Calculated properties

* Ga3InO6 (space group Cm, #8), (010) in-plane biaxial strain of +1%: GFN1-xTB (tight binding) volume 13 Å³ per atom
* Cs3F9Mn2 (space group P63/mmc, #194): r2SCAN largest spin moment on one atom 3.770 μB
* Au2PdPt (space group P2/m, #10): PBE formation energy 0.0 eV per atom
* CoO2Sn (space group Pmmm, #47): LDA (VWN) (remark: doubtful) density of states within about 0.4 eV of the Fermi level 0.791 states/eV per atom
* H7Mg3Re (space group P63/mmc, #194): PBE calculated smallest direct gap 2.932 eV
* NiCoAl (space group F-43m), -1.5% biaxial strain in the (001) plane: vdW-DF-C09 magnetic moment 0.3 μB per atom
* CdMgS4Sn2 (space group Cmmm, #65), under 2 GPa: PW91 density of states within about 0.2 eV of the Fermi level 0.148 states/eV per atom
* Al2BiLaO6 (space group R32, #155): PBE (remark: doubtful: it includes the strain energy of another functional's geometry) formation energy -2.8 eV per atom
* MoNb (space group R-3m, #166): LDA density of states within about 0.2 eV of the Fermi level 0.828 states/eV per atom, mean Fermi velocity 6.083 10⁵ m/s, energy relative to the Cmm2 structure 335.5 meV/atom
* VSiCSn (space group Pmm2): PET-OMat-S (machine-learned potential) (remark: not the ground state) formation energy 0.6 eV per atom
* GeBi4Te7 (space group P-3m1), +2.25% shear strain between [1-100] and [0001]: rev-vdW-DF2 energy relative to the unstrained cell 1.642 meV/atom, shear stress 0.719 GPa
* GaO3Sc (space group Pnma, #62): MACE-MPA-0 (machine-learned potential) volume 10 Å³ per atom
* Co9NbTaTi (space group P4mm, #99), (110) in-plane biaxial strain of -1.5%: MACE-MPA-0 (machine-learned potential) energy relative to the unstrained cell 7.028 meV/atom, mean in-plane stress, positive in tension -6.323 GPa
* MgCuNCl (space group I-4m2): PET-MAD-S 1.6 (machine-learned potential) lowest optical phonon at the zone centre (negative if imaginary) -163.7 cm⁻¹
* F2H4N2Sn (space group C2/m, #12), +0.75% [001]/[010] shear strain: LDA (remark: doubtful) hole mass (harmonic mean over directions) 0.964 m_e
* GeO6Si2 (space group C2, #5), (001) plane strained biaxially by +2%, remaining dimensions unchanged: HSE06@PBE calculated smallest direct gap 6.814 eV